Crystal; Symmetry; Case; Theory; Remark; Result
clean Mo(110) surface; -; "band of the C-H stretch of CH3 bonded to Mo and Si (the higher in wavenumber of 2 such; 2 modes per cell) at the reacting site after the step SiMe3(NMe2) → SiMe3* + NMe2*, 1.1 nm² cell"; DFT (PBEsol); the product may have lower forms; mean length of the stretching bonds 1.104 Å
the reaction CH3CH2OH* → CH2CH2OH* + H* on Ru(0001) precovered with 5.9 Cl per nm²; -; 1.02 nm² cell; optB88-vdW//rev-vdW-DF2; not checked against measurements; reaction energy (each species adsorbed separately) 0.31 eV
the reaction H2* → 2 H* on Al-terminated RuAl(100) precovered with 5.6 I per nm²; -; 1.07 nm² cell; rev-vdW-DF2; -; "H-H distance in the transition state (breaking bond) 1.08 Å; magnitude of the transition state's imaginary frequency (rigid slab) 1242 cm-1; net Bader charge on the adsorbate in the transition state -0.55 e; zero-point correction to the forward barrier 0.00 eV"
amorphous phase of In-Ga-Zn-O with 3:2:1 cation stoichiometry; -; "O atom (bonded to 2 In and 2 Ga; 2.00 Å from the defect) at an O vacancy with one H 2.4 Å away (charge -1; as H on metal; the missing O was bonded to 1 In, 1 Ga and 2 Zn; the metals nearest to the vacant site are In at 1.7 Å, In at 1.9 Å, Ga at 2.5 Å, In at 2.5 Å and In at 3.4 Å)"; DFT (r2SCAN); "such values missed their lab check; a learned potential made the glass; it may ionize in a larger cell; metals trap two of the electrons, and in HSE06 such forms are almost never as stable as charge +1"; "quadrupole coupling C_Q of ¹⁷O -4.73 MHz; field-gradient asymmetry η 0.34"
vacancy-compensated Li-doped Hf0.5Zr0.5O2 (monoclinic, P21/c) with 6.25% Li on cation sites and 4.69% vacancies on O sites; -; stress-free, one quasi-random Hf15Zr15Li2O61 cell; hybrid DFT (HSE06); not checked against measurements; "shortest edge of the pseudocubic cell 5.143 Å; middle edge of the pseudocubic cell 5.160 Å; longest edge of the pseudocubic cell 5.306 Å"
Si; Fd-3m; interstitial Na at the perfect 60° dislocation, Burgers vector 1/2⟨110⟩, line along ⟨110⟩, glide plane (111), core structure: glide set, with a 5/7 ring and its core atoms paired along the line, one defect per 15.4 Å of line; HSE06 on r2SCAN geometries; the same calculation in r2SCAN missed its lab check; binding energy to the dislocation (positive if they attract, charge +1) 1.92 eV
TiN(111) with 1 ML O in the next-layer N positions and H on one third of the O; -; "band of the skeletal bend at Ti bonded to three N and three O (mixed with the motion of the slab's own bonds; 4 modes per cell), 0.9 nm² cell"; r2SCAN+rVV10; "an idealized termination; less sure, as it couples to atoms that were held"; share of the named motion in the band 64 %
HfZrO4; Pc; La-Ti pair (La_Zr–Ti_Hf), polar orthorhombic phase, Hf and Zr in alternate (001) planes, charge 0, spin 1/2, about C1 symmetry, nucleus: O with 1 O at 2.13 Å, 1 Hf at 2.14 Å, 2 Zr at 2.17 to 2.22 Å and 1 Ti at 2.59 Å, with the most spin; hybrid DFT (HSE06); a lower, rearranged state exists; net p spin on the atom (in its PAW sphere) 0.459 electrons
gas-phase dissociative ionization e⁻ + W(CO)5(NMe3) → W(CO)4(NMe3)⁺ (rearranged) + CO + 2 e⁻; -; -; B2GP-PLYP-D3(BJ)//ωB97X-D3(BJ); not checked against measurements; thermochemical threshold energy at 0 K 9.04 eV
the reaction CHCHCC(O)CH2CH2CC* → CCHCC(O)CH2CH2CC* + H* on Ir(100); -; -; rev-vdW-DF2; not checked against measurements; reaction energy (each species adsorbed separately) 0.36 eV
lone Re adatom at a B-type step edge on the Re(0001) surface; -; -; RPBE; the same calculation in r2SCAN+rVV10 missed its lab check on barriers; "hopping barrier on the upper terrace 0.500 eV; hopping barrier along the step's foot 0.536 eV; barrier for descending the step by a hop, from its upper edge 1.234 eV; Ehrlich-Schwoebel barrier by a hop (descent saddle less terrace saddle) 0.771 eV; barrier for descending the step by exchange, from its upper edge 0.765 eV; Ehrlich-Schwoebel barrier by exchange (descent saddle less terrace saddle) 0.302 eV"
wurtzite Zn0.67Mg0.33O doped with Sc (12.5% of cation sites), charge-compensated by cation vacancies (6.25% of cation sites); -; stress-free, one quasi-random Zn23Mg16Sc6O48 cell; DFT (LDA); not checked against measurements; "lattice constant a 3.303 Å; lattice constant c 4.879 Å"
amorphous phase of In-Ga-Zn-O with 1:2:1 cation stoichiometry; -; O atom (bonded to 2 In and 2 Zn at 2.00 to 2.26 Å), defect-free, quenched sample 7; r2SCAN with semicore states; "such values missed their lab check; a learned potential made the glass"; quadrupole coupling C_Q of ¹⁷O -2.48 MHz
Cr on graphene (one adsorbed atom); -; -; rev-vdW-DF2; the same calculation in r2SCAN+rVV10 missed its lab check on barriers; hopping diffusion barrier in the easiest direction 0.006 eV
GaN(0001) (0.75 ML NH2 + 0.25 ML NH3, occupying all Ga top sites); -; etch step *Ga + *NH2 + HF(g) + HF(g) → *Ga-F + HF(g) + NH3(g) (HF turning NH2 into NH3, with a second HF as the proton's relay), 1.05 nm² cell; rev-vdW-DF2//r2SCAN+rVV10; "not checked against measurements; includes a rearrangement after desorption; the polar slab has an unscreened field"; desorption energy of both gaseous products -0.87 eV
SiC (4H polytype, (000-1) surface, each top C singly F-terminated); -; etch step (*Si)3CF + H(g) → (*Si)2CHF + *Si• (H• breaking the C-Si back bond, from the C side), 0.98 nm² cell; r2SCAN+rVV10; on the hexagonally stacked one of this polytype's two terraces; "zero-point correction to the adsorption energy before reaction 0.02 eV; zero-point correction to the reaction energy (from the separated reactants to the product) 0.26 eV"